DFT results

* orthorhombic TiCaO$_{3}$, Bi$_{Ti}$, 1 in 8: DFT-r2SCAN ΔE$_{sub}$ 8.66 eV